Computed values

BaAl2AgGe (space group I4mm) / DFT-PBEsol (remark: without LO-TO splitting) / top optical phonon: 274 cm-1
BrFr2I5Rb4 (space group C2/m) / DFT-PBEsol / transverse speed of sound in a polycrystal: 1.105 km/s / elastic Debye temperature: 99.57 K